Crystal	Case	Functional	Remark	Mean Bader charge before modification of surface O bonded to 1 H of the added atoms [e]	Average Bader charge on surface O atoms with 1 added H, after surface modification [e]	Starting mean length of the surviving O–Hf back bonds at surface O to which 1 added H will be bonded [angstrom]	Final mean length of surviving O–Hf back bonds at surface O coordinated by 1 added H [angstrom]
amorphous HfO2 with 6.7 OH/nm² after adsorption of 1.7 HF/nm²	lateral cell area of 1.20 nm²	r2SCAN+rVV10	a rebuilt layer, which a real surface needn't reach; one patch of a glass that a learned potential made	-1.33	-1.31	2.158	2.306